amorphous HfO2 with 6.7×10¹⁴ OH/cm², reaction O-H* + Hf(OiPr)4 → O-Hf(OiPr)3* + iPrOH (Hf(OiPr)4 = tetraisopropoxohafnium), A = 2.39 nm² per cell by HSE06-D3(BJ)//r²SCAN+rVV10 (remark: not checked against measurements; one patch of a glass that a learned potential made) -> adsorbed-product state energy with respect to the isolated reactants -2.83 eV, reaction energy including product desorption, relative to the separated reactants -2.01 eV, net reaction energy with reactants and products at infinite separation and the surface annealed -2.12 eV, E_des of the gaseous product 0.81 eV
bare TiN(100) slab, reaction MoCl5 → MoCl4* + Cl* at a full inhibitor layer of CF3C2H4SH (bound by CF3C2H4SH → C3H4SF3* + ½ H2; 5.6 per nm²), less one molecule per cell,, A = 1.78 nm² per cell by optB88-vdW//r²SCAN+rVV10 (remark: not checked against measurements; a product has no bond to the surface, and might desorb) -> adsorbed-product state energy with respect to the isolated reactants -1.02 eV
methylated a-SiO2 representing SiOCH, with surface densities of 2.8 nm⁻² for Si-CH3 and 1.4 nm⁻² for OH, reaction O-H* + Ru(acac)2(CO)2 → O-Ru(acac)(CO)2* + Hacac (Ru(acac)2(CO)2 = bis(acetylacetonato)dicarbonylruthenium) at a full inhibitor layer of acetic acid (bound by AcOH + OH* → C2H3O2* + H2O; 0.7 per nm²), A = 1.45 nm² per cell by HSE06-D3(BJ)//r²SCAN+rVV10 (remark: not checked against measurements; one patch of a glass that a learned potential made; the slab may have a lower form) -> adsorbed-product state energy with respect to the isolated reactants 0.47 eV, reaction energy including product desorption, relative to the separated reactants 1.36 eV
clean Cu(111) surface, reaction Ru(dmpd)2 → C14H21Ru* + H* (by C-H scission; Ru(dmpd)2 = bis(2,4-dimethylpentadienyl)ruthenium), A = 1.48 nm² per cell by r²SCAN+rVV10 (remark: not checked against measurements) -> adsorbed-product state energy with respect to the isolated reactants -0.69 eV
clean Co(0001) surface, reaction C5H14NSi* → CH3* + C4H11NSi* at a full inhibitor layer of (dimethylamino)trimethylsilane (bound by SiMe3(NMe2) → SiC5H14N* + ½ H2; 2.0 per nm²), A = 1.47 nm² per cell by r²SCAN+rVV10 (remark: this method missed its lab check on layers' densities and losses; the products may lie far above their lowest places) -> heat of reaction at the DFT energy level (ΔE), to adsorbed products 0.10 eV
hydroxylated rutile SnO2 (110) slab with 4.7 terminal OH/nm² and 4.7 bridging OH/nm², reaction Mo(CO)6 → Mo(CO)5* + CO, A = 1.29 nm² per cell by rev-vdW-DF2//r²SCAN+rVV10 (remark: not checked against measurements; sensitive to the slab's thickness) -> adsorbed-product state energy with respect to the isolated reactants 0.68 eV, reaction energy including product desorption, relative to the separated reactants 0.57 eV
H-terminated Si(110) (one H per top-layer Si atom), reaction Si-H* + HfCl4 → Si-Cl* + HfHCl3, A = 1.25 nm² per cell by ωB97M-V//r²SCAN+rVV10 (remark: not checked against measurements) -> adsorbed-product state energy with respect to the isolated reactants 0.56 eV, reaction energy including product desorption, relative to the separated reactants 1.08 eV, E_des of the gaseous product 0.52 eV
clean Ru(10-10) surface, reaction HfCl4 → HfCl4* (between the inhibitors) at a full inhibitor layer of (dimethylamino)trimethylsilane (bound by SiMe3(NMe2) → SiC5H14N* + ½ H2; 2.2 per nm²), A = 0.92 nm² per cell by optB88-vdW//r²SCAN+rVV10 (remark: not checked against measurements; its electronic state is in doubt; r2SCAN+rVV10's magnetism here may be an artefact) -> adsorbed-product state energy with respect to the isolated reactants -2.13 eV
clean W(110) surface, reaction C11H26NSi* + H2O → C11H27NOSi + H* at a full inhibitor layer of (dimethylamino)dimethyl(octyl)silane (bound by SiMe2(nOct)(NMe2) → SiC11H26N* + CH3*; 1.3 per nm²), A = 1.48 nm² per cell by optB88-vdW//r²SCAN+rVV10 (remark: r2SCAN+rVV10 missed its lab check on layers' densities and losses; the reference surface relaxed to a lower form) -> adsorbed-product state energy with respect to the isolated reactants -1.00 eV, reaction energy including product desorption, relative to the separated reactants 1.14 eV, E_des of the gaseous product 2.15 eV
a-Si3N4 with 4.3 F/nm² and 4.3 NH/nm², reaction Hf(NEtMe)4 → Hf(NEtMe)3* + NEtMe* (opening one of the surface's Si-N bonds; Hf(NEtMe)4 = tetrakis(ethylmethylamido)hafnium), A = 1.16 nm² per cell by rev-vdW-DF2//r²SCAN+rVV10 (remark: not checked against measurements; its edge-sharing tetrahedra may be unusually reactive; one patch of a glass that a learned potential made; the slab has a lower form) -> adsorbed-product state energy with respect to the isolated reactants -1.29 eV
amorphous MoO3 with 4.1 OH per nm² (a model of molybdenum's native oxide), carrying the product of O-H* + Mo(NMe2)4 → O-Mo(NMe2)3* + HNMe2, reaction Mo(NMe2)3* + H2 → MoH(NMe2)2* + HNMe2, A = 1.46 nm² per cell by r²SCAN+rVV10 (remark: not checked against measurements; one patch of a glass that a learned potential made; the precursor's own reaction is doubtful) -> adsorbed-product state energy with respect to the isolated reactants -0.04 eV
amorphous Ta2O5 with 4.7×10¹⁴ OH/cm², reaction O-H* + Ru(cymene)(chd) → O-Ru(chd)(cymene·H)* (Ru(cymene)(chd) = (1,3-cyclohexadiene)(p-cymene)ruthenium), A = 1.27 nm² per cell by rev-vdW-DF2//r²SCAN+rVV10 (remark: not checked against measurements; one patch of a glass that a learned potential made; the slab has a lower form) -> adsorbed-product state energy with respect to the isolated reactants -0.26 eV
disordered RuO2 layer on Ru(0001), with 3.8 OH per nm² (a model of ruthenium's native oxide), reaction [C4H11O3P]* + Ru(tmm)(CO)3 → [C4H11O3P]Ru(tmm)(CO)2* + CO (Ru(tmm)(CO)3 = tricarbonyl(trimethylenemethane)ruthenium) at a full inhibitor layer of butylphosphonic acid (bound by BuPO3H2 + OH* → PC4H10O3* + H2O; 3.8 per nm²), less one molecule per cell,, A = 1.57 nm² per cell by optB88-vdW//r²SCAN+rVV10 (remark: not checked against measurements; its electronic state is in doubt; one patch of a glass that a learned potential made; the reference layer relaxed to a lower form) -> adsorbed-product state energy with respect to the isolated reactants 0.69 eV
GaN(0001) with three OH and one H2O per four surface Ga atoms, reaction O-H* + Ru(tmm)(CO)3 → O-Ru(CO)3(tmm·H)* (Ru(tmm)(CO)3 = tricarbonyl(trimethylenemethane)ruthenium), A = 1.05 nm² per cell by ωB97M-V//r²SCAN+rVV10 (remark: not checked against measurements; includes a surface proton's move; other bonds change too; the polar slab has an unscreened field; the slab has a lower form) -> annealed-surface reaction energy, separated reactants to adsorbed products -0.12 eV
clean Mo(110) surface, reaction [O]* + MoO2Cl2 → Cl* + [O]MoO2Cl* at a full inhibitor layer of CF3COOH (bound by CF3COOH → C2OF3* + O* + ½ H2; 3.9 per nm²), A = 1.54 nm² per cell by optB88-vdW//r²SCAN+rVV10 (remark: not checked against measurements; what leaves is a radical) -> reaction energy including product desorption, relative to the separated reactants 3.49 eV
amorphous WO3 with 4.1 OH per nm² (a model of tungsten's native oxide), carrying the product of O-H* + Ru(dmpd)2 → O-Ru(dmpd)* + Hdmpd, reaction Ru(dmpd)* + H2 → RuH(dmpd)* + H* (with that H on an atom that held the fragment), 1.46 nm² cell by optB88-vdW//r²SCAN+rVV10 (remark: not checked against measurements; one patch of a glass that a learned potential made; the path was followed in a higher electronic state; the precursor's own reaction is doubtful) -> annealed-surface reaction energy, separated reactants to adsorbed products 0.57 eV
amorphous TiO2 surface with 4.1 OH per nm², after Ru(cymene)(chd) adsorption via H transfer from O-H* to chd, giving O-Ru(cymene)(chd·H)*, reaction Ru(cymene)(chd·H)* + H2 → Ru(chd·H)(H2)* + cymene (with the co-reactant's H-H bond parted), A = 1.46 nm² per cell by ωB97M-V//r²SCAN+rVV10 (remark: not checked against measurements; one patch of a glass that a learned potential made) -> adsorbed-product state energy with respect to the isolated reactants 0.58 eV, reaction energy including product desorption, relative to the separated reactants 1.61 eV, E_des of the gaseous product 1.03 eV
amorphous Al2O3 with 7.2×10¹⁴ OH/cm², reaction [C6H5O3P]H* + MoCl5 → [C6H5O3P]MoCl4* + HCl at a full inhibitor layer of phenylphosphonic acid (bound by PhPO3H2 + OH* → PC6H6O3* + H2O; 3.6 per nm²), less one molecule per cell,, A = 1.11 nm² per cell by r²SCAN+rVV10 (remark: not checked against measurements; one patch of a glass that a learned potential made; the reference layer relaxed to a lower form; the slab has a lower form) -> reaction energy including product desorption, relative to the separated reactants -0.15 eV